First-principles data

crystal, system, functional, remark, "greatest depth of the Ar (below the host's highest atom, negative above it) [Å]"
"bare Si(100), with buckled dimers (p(2×2))", "one impact of a neutral 75 eV Ar atom, incident along the normal, aimed at a point 0.1 Å from the middle of the widest gap between the top atoms, on a line that passes 2.00 Å from Si 1.4 Å below the top and 0.10 Å from Si 2.7 Å below the top, slab at 0 K", r²SCAN molecular dynamics, "the slab is thin for this impact; one trajectory, not a mean", 4.20